First-principles data

Compound & Symmetry & Case & Functional & Remark & Highest-frequency Γ mode without LO–TO splitting [1/cm] \\
\hline
GaMn₂Ti & Fm3̄m, no. 225 & -2.4% biaxial strain parallel to (001) & r2SCAN & doubtful; without LO-TO splitting & 253 \\
ordered Sn₀.₁Si₀.₃Ge₀.₆ & Cm, no. 8 & shear strain of +2.25% between the [010] and [100] directions & SevenNet-0 (machine-learned potential) & without LO-TO splitting & 337 \\